crystal; symmetry; case; method; substitution energy [eV]
Nb4Mo5; P-3m1; Ta dopant on a Nb site (Ta_Nb) (next to 8 Mo and 6 Nb), 1 in 16; DFT (PBEsol); -0.17
SiO2; C2/m; C substituting for O (site 8 of 8), 1 in 24; hybrid DFT (HSE06); 8.05
IrIn3; Cmcm; Hg dopant on an In site (Hg_In) (3-fold site), 1 in 18; DFT (PBEsol); 0.39
La2AsSe; Pmmn; Ge dopant on an As site (Ge_As), 1 in 8; DFT (r2SCAN); 1.55